[r2SCAN] amorphous In-Ga-O with In:Ga = 2:1, O atom (bonded to 4 In; 3.47 Å from the defect) at interstitial H (charge -1; as a hydroxyl; nearest metals In at 2.6 Å, In at 2.8 Å, In at 2.8 Å, In at 2.8 Å and Ga at 2.8 Å) (remark: such values missed their lab check; a learned potential made the glass; metals trap two of the electrons, and in HSE06 such forms are almost never as stable as charge +1; includes a lasting rearrangement of the glass): NQCC C_Q for ¹⁷O = 3.81 MHz, electric field gradient asymmetry parameter = 0.62
[LAK on r2SCAN geometries] In-Ga-Zn oxide (amorphous, 3:2:1 metal atomic ratio), O atom (bonded to 1 Ga and 2 Zn; 3.80 Å from the defect) at an O vacancy (charge 0; the missing O was bonded to 2 In and 1 Ga; nearest metals In at 1.7 Å, In at 1.9 Å, Ga at 2.6 Å, Ga at 3.1 Å and Ga at 3.4 Å) (remark: such values missed their lab check; a learned potential made the glass): NQCC C_Q for ¹⁷O = 5.07 MHz
[HSE06 on r2SCAN geometries] amorphous In-Zn oxide (In:Zn = 1:2), O atom (of a hydroxyl; neighbours Zn at 1.93 Å (which has 4 O), In at 2.27 Å (7 O), Zn at 2.36 Å (5 O); H at 0.986 Å; 0.99 Å from the defect) at interstitial H (charge -1; as a hydroxyl; nearest metals Zn at 2.2 Å, Zn at 2.4 Å, Zn at 2.5 Å, In at 2.7 Å and In at 2.7 Å) (remark: such values missed their lab check; a learned potential made the glass; metals trap two of the electrons, and in HSE06 such forms are almost never as stable as charge +1; includes a lasting rearrangement of the glass): NQCC C_Q for ¹⁷O = -4.59 MHz, electric field gradient asymmetry parameter = 0.63
[LAK on r2SCAN geometries] In-Ga-Zn oxide (amorphous, 1:2:1 metal atomic ratio), O atom (bonded to 1 In, 2 Ga and 1 Zn; 2.98 Å from the defect) at interstitial H (charge +1; as a hydroxyl; nearest metals Ga at 2.4 Å, Ga at 2.5 Å, Zn at 2.9 Å, In at 3.1 Å and Ga at 3.2 Å) (remark: such values missed their lab check; a learned potential made the glass; the sign means little, as η is near 1): NQCC C_Q for ¹⁷O = -1.22 MHz
[LAK on r2SCAN geometries] amorphous Ga-Zn-O with Ga:Zn = 1:5, O atom (bonded to 4 Zn; 3.73 Å from the defect) at an O vacancy holding one H (charge +1; as H on metal; the missing O was bonded to 2 Ga and 1 Zn; nearest metals Ga at 1.9 Å, Ga at 2.0 Å, Zn at 2.6 Å, Zn at 3.0 Å and Zn at 3.4 Å) (remark: such values missed their lab check; a learned potential made the glass; the sign means little, as η is near 1): NQCC C_Q for ¹⁷O = -2.44 MHz
[LAK on r2SCAN geometries] amorphous In-Ga oxide (In:Ga = 1:5), O atom (bonded to 3 Ga at 1.83 to 1.90 Å), defect-free, quenched sample 4 (remark: such values missed their lab check; a learned potential made the glass): NQCC C_Q for ¹⁷O = 5.47 MHz
[r2SCAN] amorphous In-Zn oxide (In:Zn = 2:1), O atom (bonded to 2 In and 2 Zn; 2.81 Å from the defect) at interstitial H (charge -1; as H on metal; nearest metals In at 1.9 Å, In at 1.9 Å, In at 2.5 Å, In at 3.1 Å and In at 3.4 Å) (remark: such values missed their lab check; a learned potential made the glass; the structure isn't a minimum in HSE06; usually not the lowest form at this charge; includes a lasting rearrangement of the glass): NQCC C_Q for ¹⁷O = -2.58 MHz, electric field gradient asymmetry parameter = 0.39
[HSE06 on r2SCAN geometries] amorphous Ga-Zn oxide (Ga:Zn = 2:1), O atom (bonded to 2 Ga and 1 Zn; 3.39 Å from the defect) at interstitial H (charge -1; as a hydroxyl; nearest metals Ga at 2.4 Å, Zn at 2.4 Å, Zn at 2.5 Å, Ga at 3.0 Å and Ga at 3.4 Å) (remark: such values missed their lab check; a learned potential made the glass; metals trap two of the electrons; includes a lasting rearrangement of the glass): NQCC C_Q for ¹⁷O = 5.43 MHz
[HSE06 on r2SCAN geometries] amorphous InGaZnO4, O atom (neighbours Ga at 1.85 Å (which has 4 O), Zn at 1.99 Å (4 O), Zn at 2.00 Å (4 O), In at 2.44 Å (5 O); 1.94 Å from the defect) at an O vacancy (charge +2; the missing O was bonded to 1 In and 2 Zn; nearest metals Zn at 2.0 Å, In at 2.2 Å, Zn at 2.4 Å, Ga at 2.7 Å and Ga at 2.7 Å) (remark: such values missed their lab check; a learned potential made the glass): NQCC C_Q for ¹⁷O = -1.60 MHz, electric field gradient asymmetry parameter = 0.31
[LAK on r2SCAN geometries] In-Ga-Zn oxide (amorphous, 4:1:1 metal atomic ratio), O atom (bonded to 3 In and 1 Ga at 1.86 to 2.44 Å), melt-quench model no. 7, without defects (remark: such values missed their lab check; a learned potential made the glass): NQCC C_Q for ¹⁷O = -2.40 MHz
[LAK on r2SCAN geometries] In-Ga-Zn oxide (amorphous, 3:1:1 metal atomic ratio), O atom (bonded to 2 In and 1 Ga at 1.82 to 2.19 Å), melt-quench model no. 7, without defects (remark: such values missed their lab check; a learned potential made the glass): NQCC C_Q for ¹⁷O = 3.51 MHz
[r2SCAN with semicore states] amorphous Ga-Zn-O with Ga:Zn = 1:1, O atom (bonded to 2 Ga and 1 Zn at 1.83 to 1.91 Å), melt-quench model no. 8, without defects (remark: such values missed their lab check; a learned potential made the glass): NQCC C_Q for ¹⁷O = 4.39 MHz
[HSE06 on r2SCAN geometries] amorphous Ga-Zn-O with Ga:Zn = 5:1, O atom (bonded to 3 Ga; 2.26 Å from the defect) at interstitial H (charge -1; as a hydroxyl; nearest metals Ga at 2.2 Å, Zn at 2.5 Å, Ga at 2.5 Å, Ga at 2.7 Å and Ga at 3.1 Å) (remark: such values missed their lab check; a learned potential made the glass; metals trap two of the electrons; includes a lasting rearrangement of the glass): NQCC C_Q for ¹⁷O = 5.05 MHz
[r2SCAN] In-Ga-Zn oxide (amorphous, 1:3:2 metal atomic ratio), O atom (bonded to 1 In and 2 Zn; 3.27 Å from the defect) at an O vacancy (charge +2; the missing O was bonded to 2 In, 1 Ga and 1 Zn; nearest metals Zn at 2.2 Å, In at 2.3 Å, In at 2.3 Å, Ga at 2.9 Å and Ga at 3.2 Å) (remark: such values missed their lab check; a learned potential made the glass): NQCC C_Q for ¹⁷O = 5.98 MHz, electric field gradient asymmetry parameter = 0.50
[r2SCAN] In-Ga-Zn oxide (amorphous, 2:1:1 metal atomic ratio), O atom (bonded to 3 In and 1 Zn; 2.33 Å from the defect) at an O vacancy (charge +2; the missing O was bonded to 3 In and 1 Ga; nearest metals In at 2.2 Å, In at 2.3 Å, Ga at 2.4 Å, In at 2.5 Å and In at 3.3 Å) (remark: such values missed their lab check; a learned potential made the glass): NQCC C_Q for ¹⁷O = -3.09 MHz, electric field gradient asymmetry parameter = 0.43
[r2SCAN with semicore states] amorphous In-Ga-Zn oxide (In:Ga:Zn = 5:1:6), O atom (bonded to 3 In at 2.01 to 2.07 Å), defect-free, quenched sample 5 (remark: such values missed their lab check; a learned potential made the glass): NQCC C_Q for ¹⁷O = 5.20 MHz
[HSE06 on r2SCAN geometries] amorphous In-Ga-O with In:Ga = 1:2, O atom (bonded to 1 In and 2 Ga; 3.90 Å from the defect) at interstitial H (charge -1; as H on metal; nearest metals Ga at 1.7 Å, In at 1.9 Å, In at 2.4 Å, Ga at 2.9 Å and Ga at 3.4 Å) (remark: such values missed their lab check; a learned potential made the glass; usually not the lowest form at this charge): NQCC C_Q for ¹⁷O = 4.34 MHz
[HSE06 on r2SCAN geometries] In-Ga-Zn oxide (amorphous, 1:4:1 metal atomic ratio), O atom (bonded to 1 In and 2 Ga; 2.74 Å from the defect) at interstitial H (charge -1; as H on metal; nearest metals Zn at 1.7 Å, In at 1.8 Å, Ga at 2.8 Å, Ga at 2.9 Å and Ga at 3.4 Å) (remark: such values missed their lab check; a learned potential made the glass; usually not the lowest form at this charge): NQCC C_Q for ¹⁷O = 5.30 MHz
[LAK on r2SCAN geometries] In-Ga-Zn oxide (amorphous, 2:3:1 metal atomic ratio), O atom (bonded to 1 In, 2 Ga and 1 Zn; 3.50 Å from the defect) at interstitial H (charge +1; as a hydroxyl; nearest metals Ga at 2.5 Å, In at 2.7 Å, In at 2.9 Å, Zn at 3.1 Å and Ga at 3.1 Å) (remark: such values missed their lab check; a learned potential made the glass): NQCC C_Q for ¹⁷O = -3.03 MHz
[LAK on r2SCAN geometries] amorphous In-Zn-O with In:Zn = 1:1, O atom (bonded to 4 Zn; 3.40 Å from the defect) at an O vacancy with one H 2.3 Å away (charge -1; as H on metal; the missing O was bonded to 1 In and 3 Zn; the metals nearest to the vacant site are In at 1.9 Å, Zn at 2.0 Å, Zn at 2.2 Å, Zn at 2.2 Å and In at 3.0 Å) (remark: such values missed their lab check; a learned potential made the glass; it may ionize in a larger cell; metals trap two of the electrons, and in HSE06 such forms are almost never as stable as charge +1): NQCC C_Q for ¹⁷O = 2.75 MHz
[HSE06 on r2SCAN geometries] amorphous In-Zn-O with In:Zn = 5:1, O atom (bonded to 4 In; 1.95 Å from the defect) at interstitial H (charge +1; as a hydroxyl; nearest metals In at 2.6 Å, In at 2.8 Å, In at 2.9 Å, In at 2.9 Å and In at 3.1 Å) (remark: such values missed their lab check; a learned potential made the glass): NQCC C_Q for ¹⁷O = 1.91 MHz
[LAK on r2SCAN geometries] amorphous In-Ga-Zn oxide (In:Ga:Zn = 1:3:6), O atom (bonded to 2 Ga and 1 Zn; 3.06 Å from the defect) at an O vacancy (charge +2; the missing O was bonded to 1 Ga and 2 Zn; nearest metals Zn at 1.8 Å, Ga at 2.4 Å, Zn at 2.5 Å, Zn at 2.7 Å and Ga at 2.8 Å) (remark: such values missed their lab check; a learned potential made the glass; includes a lasting rearrangement of the glass): NQCC C_Q for ¹⁷O = 4.22 MHz
[r2SCAN with semicore states] amorphous Ga₂O₃, O atom (bonded to 3 Ga at 1.85 to 1.88 Å) (the lower in coupling of 2 such), melt-quench model no. 8, without defects (remark: such values missed their lab check; a learned potential made the glass): NQCC C_Q for ¹⁷O = 4.91 MHz
[LAK on r2SCAN geometries] In-Ga-Zn oxide (amorphous, 2:1:3 metal atomic ratio), O atom (bonded to 2 In and 2 Zn; 3.91 Å from the defect) at interstitial H (charge +1; as a hydroxyl; nearest metals Ga at 2.5 Å, In at 2.5 Å, Ga at 2.8 Å, Zn at 2.9 Å and In at 2.9 Å) (remark: such values missed their lab check; a learned potential made the glass): NQCC C_Q for ¹⁷O = 2.30 MHz
[HSE06 on r2SCAN geometries] amorphous In₂O₃, O atom (bonded to 3 In; 3.07 Å from the defect) at an O vacancy (charge +2; the missing O was bonded to 3 In; nearest metals In at 2.3 Å, In at 2.4 Å, In at 3.3 Å, In at 3.4 Å and In at 4.0 Å) (remark: such values missed their lab check; a learned potential made the glass; includes a lasting rearrangement of the glass): NQCC C_Q for ¹⁷O = 4.43 MHz
[HSE06 on r2SCAN geometries] amorphous In-Zn oxide (In:Zn = 1:5), O atom (bonded to 4 Zn; 3.55 Å from the defect) at an O vacancy holding one H (charge +1; as H on metal; the missing O was bonded to 1 In and 3 Zn; nearest metals Zn at 2.0 Å, Zn at 2.2 Å, In at 2.6 Å, Zn at 2.7 Å and Zn at 3.2 Å) (remark: such values missed their lab check; a learned potential made the glass; the sign means little, as η is near 1): NQCC C_Q for ¹⁷O = -1.60 MHz
[HSE06 on r2SCAN geometries] amorphous In-Ga oxide (In:Ga = 3:1), O atom (bonded to 4 In; 2.75 Å from the defect) at an O vacancy with one H 2.3 Å away (charge -1; as H on metal; the missing O was bonded to 3 In; the metals nearest to the vacant site are In at 1.3 Å, In at 2.0 Å, In at 2.5 Å, In at 3.7 Å and In at 3.8 Å) (remark: such values missed their lab check; a learned potential made the glass; the structure isn't a minimum in HSE06; it may ionize in a larger cell; metals trap two of the electrons, and in HSE06 such forms are almost never as stable as charge +1): NQCC C_Q for ¹⁷O = -1.41 MHz
[r2SCAN] amorphous In-Ga-Zn oxide (In:Ga:Zn = 3:1:2), O atom (bonded to 2 In and 2 Zn; 3.81 Å from the defect) (the higher in coupling of 2 such) at an O vacancy (charge +2; the missing O was bonded to 1 In, 1 Ga and 1 Zn; nearest metals Zn at 1.8 Å, Ga at 2.0 Å, In at 2.6 Å, In at 3.3 Å and In at 3.4 Å) (remark: such values missed their lab check; a learned potential made the glass; the structure isn't a minimum in HSE06): NQCC C_Q for ¹⁷O = -2.40 MHz, electric field gradient asymmetry parameter = 0.79
[HSE06 on r2SCAN geometries] In-Ga-Zn oxide (amorphous, 2:1:2 metal atomic ratio), O atom (bonded to 1 In, 1 Ga and 1 Zn; to 2 Ga and 1 Zn without the defect; 2.23 Å from the defect) at interstitial H (charge -1; as H on metal; nearest metals Ga at 1.6 Å, Ga at 1.9 Å, Zn at 3.1 Å, In at 3.1 Å and Ga at 3.4 Å) (remark: such values missed their lab check; a learned potential made the glass; usually not the lowest form at this charge; includes a lasting rearrangement of the glass): NQCC C_Q for ¹⁷O = 5.38 MHz